r²SCAN+U gives NiInO₃ (R3c, #161) (remark: has imaginary modes) a most imaginary phonon frequency of -243 cm⁻¹.